Simulation summary

trigonal NaAlS2 in P-3m1, no. 164 was studied in mTASK, where its effective mass of electrons equals 0.44 mₑ.
Within HSE06, monoclinic BeGePSb in Cc, no. 9 is found to have an effective mass of electrons of 0.29 mₑ.
Within r2SCAN, rhombohedral Fr4HgP2 in R-3m, no. 166 is found to have an effective mass of electrons of 0.25 mₑ.
Within PBEsol, tetragonal Mg2CdZn2Se5 in I-4m2, no. 119 (uniaxially strained by +2.4% along [100]) is found to have an effective mass of electrons of 0.12 mₑ.
Within rev-vdW-DF2, monoclinic SnGeSe2 in Pm, no. 6 (uniaxially strained by +0.75% along [010]) (remark: doubtful) is found to have an effective mass of electrons of 0.24 mₑ.
zircon-type YbVO4 was studied in mBJ, where its effective mass of electrons equals 1.64 mₑ.
Within vdW-DF-cx, monoclinic Ca2Bi2O7 in C2/m, no. 12 is found to have an effective mass of electrons of 0.41 mₑ.
triclinic C17H22B10 in P-1, no. 2 (pressure: 1 GPa) was studied in AK13 (remark: doubtful), where its effective mass of electrons equals 6.85 mₑ.
Within optB88-vdW, tetragonal SrCu2S2 in I4/mmm, no. 139 is found to have an effective mass of electrons of 0.33 mₑ.
C9H5N in P-1 (+1.5% biaxial strain in the (001) plane) was studied in rVV10, where its effective mass of electrons equals 1.98 mₑ.
tetragonal CsRbCa2Sb2 in P4mm, no. 99 was studied in r²SCAN+D3(BJ) (remark: doubtful), where its effective mass of electrons equals 0.65 mₑ.
orthorhombic NaS in Cmce, no. 64 was studied in HSE06 (remark: doubtful: it relaxed to a cell whose proportions differ from the given one's by over 8%), where its effective mass of electrons equals 0.64 mₑ.
monoclinic Ag2CO3 in P2_1/m, no. 11 ([100] axis strained by +1.5%, remaining dimensions unchanged) was studied in PBEsol, where its effective mass of electrons equals 0.78 mₑ.
Within r²SCAN-L, trigonal ZrSn2O6 in P-31m, no. 162 is found to have an effective mass of electrons of 0.40 mₑ.
Within r2SCAN, hexagonal CsY2TlS4 in P-6m2, no. 187 is found to have an effective mass of electrons of 0.77 mₑ.
Within HSE06+D3(BJ), CH8N4O4S in P-1 (at 2 GPa) is found to have an effective mass of electrons of 3.96 mₑ.